Simulation summary

formula	space group	system	experiment	functional	result
WZ AsGa	-	fixed AlAs cell	unstrained AsGa (F-43m): Poisson's ratio = 0.25, longitudinal speed of sound = 5.24 km/s, transverse speed of sound = 3.35 km/s (300 K); unstrained AsGa (zincblende, F-43m): Debye temperature = 344 K (300 K)	PBEsol	single-crystal elastic constant C33 150.0 GPa; single-crystal elastic constant C44 34.56 GPa; Voigt-Reuss-Hill Poisson ratio ν_VRH 0.237; longitudinal acoustic velocity (polycrystalline average) 4.841 km s⁻¹; aggregate shear-wave velocity VS 2.843 km s⁻¹; Debye temperature derived from elastic moduli 330.4 K
rutile-type O₂Zr	-	-	O2Zr (phase not stated): Poisson's ratio = 0.31 (298 K)	PBE	single-crystal elastic constant C33 440.5 GPa; single-crystal elastic constant C44 94.49 GPa; Voigt-Reuss-Hill Poisson ratio ν_VRH 0.299
tetragonal ordered PbZr₀.₅Ti₀.₅O₃	P4/mmm, No. 123	-	-	r²SCAN+rVV10	single-crystal elastic constant C33 326.6 GPa; single-crystal elastic constant C44 85.06 GPa
tetragonal In₃Mg	P4/mmm, No. 123	initial structure: P4/mmm	-	LDA	single-crystal elastic constant C33 65.58 GPa; single-crystal elastic constant C44 11.41 GPa; Voigt-Reuss-Hill Poisson ratio ν_VRH 0.384; longitudinal acoustic velocity (polycrystalline average) 3.086 km s⁻¹; aggregate shear-wave velocity VS 1.340 km s⁻¹; Debye temperature derived from elastic moduli 156.9 K